diamond (C), Ge–C defect pair (Ge(C)–C(i)), charge -1, spin 1/2, about Cs symmetry, nucleus: C with 4 C at 1.38 to 1.55 Å, 1.38 Å from the atom with the most spin / HSE / isotropic ¹³C hyperfine coupling a: -24.0 MHz / axial ¹³C hyperfine coupling b (A∥ = a + 2b): -1.72 MHz / net spin on the atom (in its Voronoi cell): 0.003 electrons / net s spin on the atom (in its PAW sphere): -0.004 electrons / net p spin on the atom (in its PAW sphere): -0.015 electrons
4H-SiC [P6_3mc, no. 186], Al–F defect pair (Al(Si)–F(i)), 4H polytype, charge -1, spin 1/2, on the hexagonal site of Si, about C1 symmetry, nucleus: C with 4 Si at 1.87 to 1.89 Å, 2.81 Å from the atom with the most spin / PBEsol on HSE06 geometries (remark: this charge is never the stable one) / isotropic ¹³C hyperfine coupling a: 19.7 MHz / axial ¹³C hyperfine coupling b (A∥ = a + 2b): 6.59 MHz / net spin on the atom (in its Voronoi cell): 0.063 electrons